Simulation summary

[r²SCAN+D4] La2Te2S in R-3m, rhombohedral, -1.5% biaxial strain parallel to (0001): electron effective mass = 0.55 mₑ
[mTASK] WSe2 in P-6m2, hexagonal (remark: doubtful): electron effective mass = 0.46 mₑ
[HSE06 hybrid DFT] CaB2Te4 in I4/m: electron effective mass = 0.48 mₑ
[DFT (PBEsol)] Mg2Mn2S3Se in C2/m, monoclinic (remark: doubtful): electron effective mass = 1.16 mₑ
[HSE06 hybrid DFT] CsAgS3 in C2/c: electron effective mass = 0.55 mₑ
[r2SCAN meta-GGA] LiAg2InCl6 in R3, rhombohedral: electron effective mass = 0.44 mₑ
[OFR2] TlTaF6 in R-3m: electron effective mass = 0.89 mₑ
[TASK] 4H-SiC, [1-100]–[11-20] shear strain: +4.5%: electron effective mass = 0.34 mₑ [experimental value: unstrained SiC (4H, P63mc): electron mass 0.36 m_e (300 K)]
[DFT (PBEsol)] Ag2Al2S3Te in C2, monoclinic, ε_[001] = +0.8%, uniaxial: electron effective mass = 0.19 mₑ
[M06-SX] NiAs-type MgTe in P63/mmc, hexagonal, +4.5% biaxial strain parallel to (0001), zero out-of-plane strain: electron effective mass = 0.27 mₑ
[DFT-LDA] Ca2Ge4Se3S3 in P2/m, monoclinic: electron effective mass = 0.20 mₑ
[GLLB-SC] Cd5Hg3S8 in P3m1: electron effective mass = 0.11 mₑ
[r2SCAN meta-GGA] CaGa2SiO6 in Cc, monoclinic: electron effective mass = 0.38 mₑ
[DFT (PBEsol)] LiFeBr2I2 in C2 (remark: doubtful): electron effective mass = 3.79 mₑ
[r2SCAN meta-GGA] LaSn2BiO6 in R-3, rhombohedral, ε_[11-20] = +1.5%, uniaxial: electron effective mass = 0.82 mₑ
[DFT (PBEsol)] AgBGeO4 in I-4, tetragonal: electron effective mass = 0.38 mₑ
[GLLB-SC] CaSiCl6 in Fm-3m, cubic: electron effective mass = 0.54 mₑ
[DFT (PBEsol)] HfGeO4 in I-4m2, tetragonal: electron effective mass = 0.51 mₑ
[r2SCAN meta-GGA] Ga2SeSTe in Cc, monoclinic, [010]–[001] shear strain: +1.5% (remark: doubtful): electron effective mass = 0.40 mₑ
[MGGAC] rhombohedral perovskite LaAlO3: electron effective mass = 0.73 mₑ
[OFR2] MgSc2SiSe6 in R-3, rhombohedral: electron effective mass = 1.25 mₑ
[r²SCAN+rVV10] Sn2TiSSe5 in P3m1, trigonal (remark: doubtful): electron effective mass = 0.39 mₑ
[r²SCAN+D3(BJ)] La2PbI2 in R-3m, rhombohedral, -0.5% biaxial strain parallel to (001) (remark: doubtful): electron effective mass = 0.40 mₑ
[DFT (PBEsol)] K2GeCl6 in I4/m, tetragonal: electron effective mass = 0.53 mₑ